DFT results

We ran r2SCAN on orthorhombic Pca2_1 ZrO2:Si with Si on 6.25% of cation sites and the dopants put into adjacent cation planes in turn, the planes normal to the polar phase's c axis (fully relaxed Zr30Si2O64 supercell, single-domain, x_1 along the long axis and x_3 along P, with P referenced to fluorite) (remark: not checked against measurements) and found that its piezoelectric tensor component d33 is -2.1 pm/V, its piezoelectric tensor component d31 is -5.2 pm/V, its piezoelectric tensor component d32 is -3.7 pm/V, its piezoelectric tensor component d15 is -7.0 pm/V, its piezoelectric tensor component d24 is 10.2 pm/V and its effective thin-film piezoelectric constant d33,f, clamped in plane, along c is -4.47 pm/V.

When polar orthorhombic (Pca21) HfO2 with Ti on 9.38% of the cation sites (stress-free, one quasi-random Hf29Ti3O64 cell, single domain, axis 1 the long one and 3 along the polarization as counted from fluorite) is calculated with r2SCAN+rVV10 (remark: not checked against measurements), the piezoelectric tensor component d33 is -3.1 pm/V, the piezoelectric tensor component d31 is -8.9 pm/V, the piezoelectric tensor component d32 is -2.3 pm/V, the piezoelectric tensor component d15 is -6.3 pm/V, the piezoelectric tensor component d24 is 5.9 pm/V and the effective thin-film piezoelectric constant d33,f, clamped in plane, along c is -5.49 pm/V.

When wurtzite AlN with Zn on 18.8% of the cation sites and compensating vacancies on 6.25% of the N sites (stress-free, one quasi-random Al39Zn9N45 cell, single domain) is calculated with LDA (remark: the same calculation in r2SCAN+rVV10 missed its lab check), the piezoelectric tensor component d33 is 7.0 pm/V, the piezoelectric tensor component d31 is -2.9 pm/V, the piezoelectric tensor component d15 is -3.7 pm/V and the effective thin-film piezoelectric constant d33,f, clamped in plane, along c is 5.00 pm/V.

We ran r2SCAN on cation-codoped polar orthorhombic ZrO2 containing Gd (6.25% of cation sites) and Ta (6.25% of cation sites) (stress-free, one Zr28Gd2Ta2O64 SQS, monodomain, 1 = long axis, 3 = polarization direction with fluorite as the nonpolar reference) (remark: not checked against measurements) and found that its piezoelectric tensor component d33 is -2.2 pm/V, its piezoelectric tensor component d31 is -4.5 pm/V, its piezoelectric tensor component d32 is -2.8 pm/V, its piezoelectric tensor component d15 is -3.9 pm/V, its piezoelectric tensor component d24 is 9.4 pm/V and its effective thin-film piezoelectric constant d33,f, clamped in plane, along c is -4.35 pm/V.

We ran r2SCAN on wurtzite GaN with Si on 12.5% of the cation sites and compensating vacancies on 4.17% of the cation sites (stress-free, one quasi-random Ga40Si6N48 cell, single domain) (remark: the same calculation in r2SCAN+rVV10 missed its lab check) and found that its piezoelectric tensor component d33 is 2.6 pm/V, its piezoelectric tensor component d31 is -1.3 pm/V, its piezoelectric tensor component d15 is -2.9 pm/V and its effective thin-film piezoelectric constant d33,f, clamped in plane, along c is 1.99 pm/V.

When wurtzite AlN with Zn on 12.5% of the cation sites and compensating vacancies on 4.17% of the N sites (stress-free, one quasi-random Al42Zn6N46 cell, single domain) is calculated with LDA (remark: the same calculation in r2SCAN+rVV10 missed its lab check), the piezoelectric tensor component d33 is 6.7 pm/V, the piezoelectric tensor component d31 is -2.8 pm/V, the piezoelectric tensor component d15 is -3.8 pm/V and the effective thin-film piezoelectric constant d33,f, clamped in plane, along c is 4.85 pm/V.

We ran HSE06 on GaN (wurtzite), In content 4.17% of cation sites (fully relaxed, single Ga46In2N48 SQS, single domain) (remark: the same calculation in r2SCAN+rVV10 missed its lab check) and found that its piezoelectric tensor component d33 is 2.7 pm/V, its piezoelectric tensor component d31 is -1.4 pm/V, its piezoelectric tensor component d15 is -3.1 pm/V and its effective thin-film piezoelectric constant d33,f, clamped in plane, along c is 2.02 pm/V.

We ran r2SCAN on Al-doped polar orthorhombic ZrO2 (Pca2₁) with Al on 18.8% of cation sites and charge-compensating vacancies on 4.69% of O sites (stress-free, one Zr26Al6O61 SQS, monodomain, 1 = long axis, 3 = polarization direction with fluorite as the nonpolar reference) (remark: not checked against measurements; the polar phase is strongly distorted; functionals disagree widely) and found that its piezoelectric tensor component d33 is -0.2 pm/V and its effective thin-film piezoelectric constant d33,f, clamped in plane, along c is -1.17 pm/V.

When beryllium- and silicon-codoped wurtzite GaN, with 25% and 25% of cation sites occupied, respectively (fully relaxed, single Ga24Be12Si12N48 SQS, single domain) is calculated with r2SCAN (remark: the same calculation in r2SCAN+rVV10 missed its lab check), the piezoelectric tensor component d33 is 1.4 pm/V, the piezoelectric tensor component d31 is -0.6 pm/V, the piezoelectric tensor component d15 is -1.0 pm/V and the effective thin-film piezoelectric constant d33,f, clamped in plane, along c is 1.09 pm/V.

When magnesium- and molybdenum-codoped wurtzite GaN, with 25% and 8.33% of cation sites occupied, respectively (fully relaxed, single Ga32Mg12Mo4N48 SQS, single domain) is calculated with HSE06 (remark: the same calculation in r2SCAN+rVV10 missed its lab check), the piezoelectric tensor component d33 is 4.6 pm/V, the piezoelectric tensor component d31 is -1.9 pm/V, the piezoelectric tensor component d15 is -2.7 pm/V and the effective thin-film piezoelectric constant d33,f, clamped in plane, along c is 3.40 pm/V.

We ran HSE06 on polar orthorhombic (Pca21) ZrO2 with Ti on 6.25% of the cation sites (stress-free, one quasi-random Zr30Ti2O64 cell, single domain, axis 1 the long one and 3 along the polarization as counted from fluorite) (remark: not checked against measurements) and found that its piezoelectric tensor component d33 is -2.0 pm/V, its piezoelectric tensor component d31 is -9.0 pm/V, its piezoelectric tensor component d32 is -2.8 pm/V, its piezoelectric tensor component d15 is -7.8 pm/V, its piezoelectric tensor component d24 is 7.4 pm/V and its effective thin-film piezoelectric constant d33,f, clamped in plane, along c is -4.47 pm/V.

When polar orthorhombic (Pca21) ZrO2 with Yb on 12.5% of the cation sites and compensating vacancies on 3.12% of the O sites (stress-free, one quasi-random Zr28Yb4O62 cell, single domain, axis 1 the long one and 3 along the polarization as counted from fluorite) is calculated with LDA (remark: not checked against measurements; the polar phase is strongly distorted; uncertain, as one strain is very soft; functionals disagree widely; the atoms moved further after the cell was relaxed, which leaves some stress), the piezoelectric tensor component d33 is 2.7 pm/V.